| crystal | space group | case | method | remark | result |
|---|---|---|---|---|---|
| YAl3N4 | Cm | antimony atom occupying an yttrium lattice site (Sb_Y), chemically ordered alloy | DD-RSH-CAM | a charge may not be stable | full width at half maximum of the emission band at 300 K for hole capture at charge +1 0.70 eV |
| N_O in a-InGaZnO4 (cooling rate 3 K/ps) | - | Fermi level at the CB minimum, reservoirs ½N2 and ½O2 | HISS | a learned potential made the glass; not checked against measurements, and a related check on crystals missed | formation energy spread (1σ) over sites at charge +1 0.40 eV; formation energy spread (1σ) over sites at charge -1 0.30 eV |
| gas-phase EI fragmentation pathway CH2F + e⁻ → CHF + H⁺ + 2e⁻ | - | - | PBE0-D3(BJ)//ωB97X-D3(BJ) | not checked against measurements | 0 K thermochemical threshold energy 17.88 eV |
| α-Al2O3 | R-3c | gold interstitial (Au_i), total magnetic moment 0 μB for q = +5 and 1 μB for q = +4 | DFT-r2SCAN | the same atoms are lower as another defect; one charge is never the lowest (negative U); an unsure charge correction; one charge would lose its carrier to a band; this method missed its lab check | (+5/+4) thermodynamic transition level above the valence band edge -0.48 eV; (+5/+4) thermodynamic transition level below the conduction band edge 7.63 eV |
| Nb3Al2C | P4132 | r2SCAN structure | r2SCAN + SOC + Boltzmann transport with a constant mean free path | the same calculation in r2SCAN missed its lab check | ordinary Hall coefficient R_0 in the weak-field limit at 295 K (negative for electron-like carriers) -13.3 ×10⁻¹⁰ m³/C |
| bare W(110) | - | reaction MoO2(acac)2 → C10H13MoO6* + H* (by C-H scission; MoO2(acac)2 = bis(acetylacetonato)dioxomolybdenum) at a full inhibitor layer of aniline (bound by aniline → C6H6N* + ½ H2; 2.0 per nm²), less one molecule per cell,, 1.48 nm² cell, gas at 10 Pa | transition-state theory on rev-vdW-DF2//r2SCAN+rVV10 | not checked against measurements; with estimated vibrations | base-10 logarithm of the per-site net rate in s⁻¹ at 150 °C, assuming no competing reactions 4.2; base-10 logarithm of the per-site net rate in s⁻¹ at 250 °C, assuming no competing reactions 4.1; base-10 logarithm of the per-site net rate in s⁻¹ at 350 °C, assuming no competing reactions 4.1 |
| gaseous Al(dmap)Cl2 | - | 10 Pa in 100 Pa of N2, dmap: 1-dimethylamino-2-propoxide | unimolecular rate theory on PBE0-D3(BJ) | the same calculation in ωB97M-V missed its lab check on main-group rates | log10 of the total first-order rate constant for one-step unimolecular decomposition, in s⁻¹, at 100 °C -22.2; log10 of the total first-order rate constant for one-step unimolecular decomposition, in s⁻¹, at 200 °C -14.1; log10 of the total first-order rate constant for one-step unimolecular decomposition, in s⁻¹, at 300 °C -8.4; log10 of the total first-order rate constant for one-step unimolecular decomposition, in s⁻¹, at 400 °C -4.5; T(k_tot = 0.01 s⁻¹) for one-step unimolecular decomposition 480 °C |
| gaseous Cu(NEtMe)⁻ | - | doublet, anion of: (ethylmethylamido)copper | ωB97X-D3(BJ) | - | vibrational zero-point energy 2.929 eV |
| interstitial-type H defect near the boundary of non-crystalline HfO2 on non-crystalline InGaZnO4 | - | 1.0 Å inside a-InGaZnO4 from interface 1, coordinated by 1 O (q = +1) or by 1 In and 1 Zn (q = -1) | DFT-HSE06 | one site in one model | total spin magnetisation in charge state -1 0.00 Bohr magnetons; distance from the H atom to its nearest bonded neighbor, Zn, in the -1 charge state 1.718 Å; q_IAO(H), charge state -1 -0.34 e |
| amorphous indium zinc oxide (2:1 In:Zn) with one O replaced by F | - | charge -1, as a fluoride ion, with two electrons trapped near it, with F bonded to In at 2.16 Å, In at 2.21 Å, In at 2.44 Å | DFT-r2SCAN | a learned potential made the glass; in a larger cell the conduction band may take its electrons | highest harmonic frequency from a partial Hessian of the defect atoms only 327 cm⁻¹; atoms-in-molecules (AIM) charge on that fluorine atom -0.81 e |
| amorphous TiO2 surface bearing 4.1 OH groups per nm² | - | reaction O-H* + Hf(NMe2)4 → O-Hf(NMe2)3* + HNMe2 (Hf(NMe2)4 = tetrakis(dimethylamido)hafnium) at a full inhibitor layer of bis(dimethylamino)dimethylsilane (bound by SiMe2(NMe2)2 + H* → SiC4H12N* + C2H7N; 2.0 per nm²), 1.46 nm² surface unit cell | rev-vdW-DF2//r2SCAN+rVV10 | not checked against measurements; one patch of a glass that a learned potential made | reaction energy to the adsorbed products, relative to the separated reactants -1.38 eV; reaction energy including product desorption, relative to the separated reactants -0.89 eV |
| rutile SnO2 | P42/mnm | Al on Sn's site next to a vacancy of O, charge +2, spin 1/2, about Cs symmetry | r2SCAN on HSE06 geometries | - | summed spin population Σρ(Al) -0.01 electrons; summed spin population Σρ(O) 1.03 electrons; summed spin population Σρ(Sn) -0.02 electrons |
| (Ca, Si) co-doped layered hexagonal Al0.67Sc0.33N with 4.17% Ca and 4.17% Si on the cation sites, layers held flat | - | 0 GPa, Al28Sc16Si2Ca2N48 quasirandom supercell, single configuration | DFT (LDA) | not checked against measurements | cell parameter a 3.439 Å; c lattice parameter 4.229 Å |
| vapor-phase SiF(OSiH3) splitting into neutral SiF and SiH3O fragments | - | - | PBE0-D3(BJ)//ωB97X-D3(BJ) | not checked against measurements | bond dissociation energy (BDE) at 0 K 5.46 eV |
| hydrogenated amorphous silicon carbonitride (SiCN:H) with 21% H (modelled as Si46N32C26H28) | - | reaction Si-H + H2O → Si-OH + H2 of one molecule with one Si-H bond, at one 1.49 Å bond picked as typical, with the attacked Si bonded to 1 H, 1 N and 2 C, and the leaving H to 1 Si | r2SCAN on r2SCAN+rVV10 geometries | not checked against measurements; the glass is a bond-switching model; other bonds change too; this glass's gap and easiest reactions may be those of defects | insertion energy of the intact molecule from the gas phase to a site beside the bond in the empty glass -0.18 eV |
| hydroxylated α-cristobalite SiO2(101) (4.9 OH/nm², single silanols) | - | etch step (*O)3SiF + PF3(g) → (*O)2SiF2 + *OPF2 (PF3 breaking the Si-O back bond), 1.63 nm² supercell | rev-vdW-DF2//r2SCAN+rVV10 | r2SCAN+rVV10 missed its lab check on barriers | reaction barrier measured from the adsorbed initial state 1.92 eV; transition-state energy relative to the separated reactants 1.66 eV; backward barrier 1.05 eV; E_a,overall (largest value of later-state energy minus earlier-state energy) 1.92 eV |
| amorphous In-Zn oxide (In:Zn = 1:1) | - | O atom (of a hydroxyl; neighbours In at 2.15 Å (which has 6 O), In at 2.24 Å (5 O), In at 2.36 Å (6 O); H at 1.065 Å; 1.06 Å from the defect) at interstitial H (charge +1; as a hydroxyl; nearest metals In at 2.6 Å, In at 2.6 Å, In at 2.7 Å, In at 2.8 Å and In at 2.8 Å) | LAK with a full core hole on r2SCAN geometries | such values missed their lab check; a learned potential made the glass; includes a lasting rearrangement of the glass | chemical shift of the O K absorption edge onset vs. the same atom with the defect absent 1.03 eV; centre-of-gravity shift of the O K-edge absorption spectrum with respect to the same atom in the defect-free cell 0.76 eV |
| CsCl-type LaMg | - | cell and coordinates from the r²SCAN meta-GGA | HSE06 + Boltzmann transport with a constant mean free path | the same calculation in r2SCAN missed its lab check | Hall carrier density at 295 K from the absolute value of the average Hall coefficient 8.08 ×10²² cm⁻³; 295 K Hall mobility per nm of MFP 0.471 cm2/V·s |
| an extra Tl atom in organosilicate glass (SiCOH) with two methyl groups to three Si | - | charge +2, Fermi level at mid-gap, mean over cells' lowest sites | HSE06 on r2SCAN geometries | not checked against measurements; the glass is a bond-switching model; charge or spin leaves the guest in some cells | insertion energy relative to an isolated Tl atom 2.26 eV |
| rock-salt AlN co-doped with 12.5 at.% Zn and 4.17 at.% Mo (cation basis) | - | 0 GPa, Al40Zn6Mo2N48 quasirandom supercell, single configuration | HSE06 on r2SCAN+rVV10 geometries | not checked against measurements | E_VBM − E_VBM(wurtzite), aligned at the anions -0.12 eV; E_CBM − E_CBM(wurtzite), aligned at the anions -0.08 eV |
| clean m-HfO2(-111) surface with an adsorbed Mo_3 cluster | - | without surface reaction | DFT-PBEsol | the same calculation in r2SCAN+rVV10 missed its lab check; a much lower form may have been missed; the flat form isn't level | energy of the heaped or upright form less the flat-lying form 1.44 eV |
| gas-phase reaction Nb(NtBu)I3 → Nb(NtBu)I2 + I | - | - | r2SCAN-D4//PBE0-D3(BJ) | not checked against measurements | enthalpy of bond dissociation at 298 K 309.3 kJ mol⁻¹ |
| vacuum-separated Hf0.5Zr0.5O2 (100) slab containing 12 cation planes and constructed from the non-centrosymmetric orthorhombic structure (space group Pca2_1) | - | polarization along the c axis, alternating Hf/Zr layers, bare surfaces | r2SCAN+rVV10 | not checked against measurements | effective coordination number in cation layer 7, counted from the positively polarized surface 6.8; effective coordination number in cation layer 8, counted from the positively polarized surface 6.8; effective coordination number in cation layer 9, counted from the positively polarized surface 6.7; effective coordination number in cation layer 10, counted from the positively polarized surface 6.6; effective coordination number in cation layer 11, counted from the positively polarized surface 6.2; effective coordination number in cation layer 12, counted from the positively polarized surface 4.8 |
| reaction H2O* + O* → 2 OH* on Mo/Si-terminated tetragonal MoSi2(110) | - | - | harmonic transition-state theory on r2SCAN+rVV10//rev-vdW-DF2 | the same calculation in rev-vdW-DF2 missed its lab check on barriers; a lower minimum lies just before the saddle | log10 of the forward reaction rate per site in s⁻¹ at unit coverages and 200 °C 9.4; log10 of the forward reaction rate per site in s⁻¹ at unit coverages and 300 °C 9.8; log10 of the forward reaction rate per site in s⁻¹ at unit coverages and 400 °C 10.0 |